Cu2AlO2 (space group P-3m1)
functional: r2SCAN
ρ: 5.97 g cm⁻³
decomposition energy (negative if stable): 110 meV per atom
cohesive energy Ec: 5.13 eV atom⁻¹
DOS at the Fermi level: 0.29 per eV per atom

GaAs2O6 (space group P63, hexagonal)
functional: r2SCAN
ρ: 4.54 g cm⁻³
decomposition energy (negative if stable): 1 meV per atom
cohesive energy Ec: 4.36 eV atom⁻¹

Na6Ba3Zr26N39 (space group P1, triclinic)
functional: r2SCAN
ρ: 5.36 g cm⁻³
DOS at the Fermi level: 0.224 per eV per atom

TaMoBC (space group Cmcm, orthorhombic)
functional: r2SCAN
ρ: 11.61 g cm⁻³
decomposition energy (negative if stable): -50 meV per atom
cohesive energy Ec: 7.50 eV atom⁻¹
DOS at the Fermi level: 0.21 per eV per atom

ScPaHf23Si7O64 (space group P1)
functional: r2SCAN
ρ: 9.05 g cm⁻³
decomposition energy (negative if stable): 75 meV per atom
cohesive energy Ec: 7.47 eV atom⁻¹

La2Ag2Ti2GeO10 (space group I4/mmm, tetragonal)
functional: r2SCAN
ρ: 6.55 g cm⁻³
decomposition energy (negative if stable): 38 meV per atom
cohesive energy Ec: 5.92 eV atom⁻¹

Lu7AgGe4O20 (space group P-1)
functional: r2SCAN
ρ: 7.57 g cm⁻³
cohesive energy Ec: 6.11 eV atom⁻¹

Pt4Si7 (space group R-3m, rhombohedral)
functional: r2SCAN
ρ: 9.24 g cm⁻³
decomposition energy (negative if stable): 27 meV per atom
cohesive energy Ec: 5.51 eV atom⁻¹
DOS at the Fermi level: 0.21 per eV per atom

YCu3Ti4O12 (space group Im-3, cubic)
functional: r2SCAN+U
ρ: 5.39 g cm⁻³
decomposition energy (negative if stable): 35 meV per atom
DOS at the Fermi level: 0.29 per eV per atom

SmNiSi2 (space group Cmcm, orthorhombic)
functional: r2SCAN
ρ: 6.59 g cm⁻³
decomposition energy (negative if stable): -32 meV per atom
DOS at the Fermi level: 0.38 per eV per atom

TiO2 (space group Pbcn, orthorhombic)
functional: r2SCAN
ρ: 4.29 g cm⁻³
decomposition energy (negative if stable): 16 meV per atom
cohesive energy Ec: 6.77 eV atom⁻¹
measured: TiO2 (phase not stated): density = 4.24 g/cm³ (given as specific gravity); TiO2 (rutile, P42/mnm): cohesive energy = 6.6 eV per atom

MgAl2O4 (space group Imma)
functional: r2SCAN
ρ: 3.60 g cm⁻³
decomposition energy (negative if stable): 31 meV per atom
cohesive energy Ec: 6.12 eV atom⁻¹
measured: MgAl2O4 (Fd-3m): cohesive energy = 6.101 eV per atom; MgAl2O4 (spinel, Fd-3m): density = 3.6 g/cm³ (296 K)

Cu4AgAu3 (space group I4/mmm, tetragonal)
functional: r2SCAN
ρ: 13.66 g cm⁻³
decomposition energy (negative if stable): 34 meV per atom
cohesive energy Ec: 3.61 eV atom⁻¹
DOS at the Fermi level: 0.28 per eV per atom

AlNbTe2Br5 (space group C2/m, monoclinic)
functional: r2SCAN+rVV10
ρ: 4.30 g cm⁻³
decomposition energy (negative if stable): 62 meV per atom
cohesive energy Ec: 3.45 eV atom⁻¹

Ta8Os3Ir5Be3Al3Sn5 (space group R3m, rhombohedral)
functional: r2SCAN
ρ: 13.11 g cm⁻³
decomposition energy (negative if stable): 164 meV per atom
cohesive energy Ec: 6.44 eV atom⁻¹

KSiON (space group Cmce, orthorhombic)
functional: r2SCAN
ρ: 2.70 g cm⁻³
decomposition energy (negative if stable): 156 meV per atom
cohesive energy Ec: 5.01 eV atom⁻¹